First-principles data

UAu2Sn (space group I4/mmm) | r²SCAN | net moment 0.00 μB per atom